Computed values

Crystal	Symmetry	Case	Method	Remark	Result
chalcopyrite zinc tin antimonide	-	-1% strain applied along the [110] axis	r2SCAN meta-GGA	-	mean transverse strain ε_trans 0.247 %
Cs₂NaRhCl₆	P3̄m1, trigonal	-	DFT (PBEsol)	-	elastic stiffness coefficient c13 0.61 GPa; elastic stiffness coefficient c33 18.72 GPa; elastic stiffness coefficient c44 3.77 GPa; Poisson's ratio (Hill) 0.212; speed of sound (longitudinal, polycrystalline) 2.247 km s⁻¹; shear sound speed (polycrystalline) 1.359 km s⁻¹
BaCaAg2As2	P-3m1	-1% biaxial strain in the (11-20) plane	HSE06 hybrid DFT	-	mean atomic volume 24.7 Å^3/atom
SrPdAg4	P-6m2	-	optB86b-vdW	-	enthalpy of formation -0.27 eV atom⁻¹
LaCu₂Ag₃	P6/mmm, hexagonal	-	SevenNet-l3i5 (machine-learned potential)	-	softest optical mode frequency at q = 0 (negative if unstable) 28.58 1/cm
Ru5TiSi4	P4/mmm	-	r2SCAN meta-GGA	-	ρ_ab (phonon-limited, 300 K) 8.963 micro-ohm cm; 300 K lattice-scattering resistivity along c 27.23 micro-ohm cm; electron-phonon coupling strength λ 0.259; mean free path of electrons at 300 K 20.19 nm
HfNbCr₄	F4̄3m, cubic	-	HSE06 hybrid DFT	-	softest optical mode frequency at q = 0 (negative if unstable) 180.7 1/cm
Sc₂InAlN₄	R3m, rhombohedral	-	HSE06 hybrid DFT	-	calculated VBM–CBM gap 2.06 eV
Ba₃HfZrTiO₉	P3m1, trigonal	-	DFT (PBEsol)	-	enthalpy of formation -3.34 eV atom⁻¹
Ta2Ti2C3	R3m	-	optPBE-vdW	-	mean atomic volume 12.1 Å^3/atom
K₂TiTeO₆	Fm3̄m, cubic	-	mBJ	-	50th-percentile optical transition energy 6.934 eV
InGaAl₂Sb₄	C2/m, monoclinic	-	MACE-MPA-0 (machine-learned potential)	-	modulus of rigidity (Hill average) 20.39 GPa; isotropic Young's modulus in the Voigt–Reuss–Hill (VRH) scheme 53.35 GPa; highest Γ-point phonon frequency of the simulation cell 196.5 1/cm; Poisson's ratio (Hill) 0.308; speed of sound (longitudinal, polycrystalline) 3.503 km s⁻¹; shear sound speed (polycrystalline) 1.844 km s⁻¹
NaLi2BrI2	I4/mmm	at 4 GPa	PET-OMat-S (machine-learned potential)	-	mean atomic volume 23.7 Å^3/atom
Pt4GaSn	P4/mmm	-	LAK	doubtful	DOS near E_F (about ±0.2 eV) 0.351 states/eV per atom
KTlPb2Br6	R3	on the lattice of KTlSn2Br6	MACE-MPA-0 (machine-learned potential)	-	softest optical mode frequency at q = 0 (negative if unstable) 32.00 1/cm
Y2Pt3NiAl2	P3m1	-	HSE06 hybrid DFT	doubtful: it includes the strain energy of another functional's geometry	enthalpy of formation -1.16 eV atom⁻¹